Simulation summary

Compound	Space group	Functional	Calculated smallest direct gap [eV]
Ba2SrSn3O9	P4/mmm	HSEsol	2.575